Computed values

[r2SCAN meta-GGA] one H substituting for O in amorphous In-Ga-Mg oxide (In:Ga:Mg = 1:1:1), charge +1, with H bonded to Ga at 1.61 Å, In at 2.15 Å, and 2.68 Å from the nearest O (remark: a learned potential made the glass; this method's wavenumbers just missed their lab check): highest harmonic wavenumber of H = 1728 cm-1, Bader charge of H = -0.46 e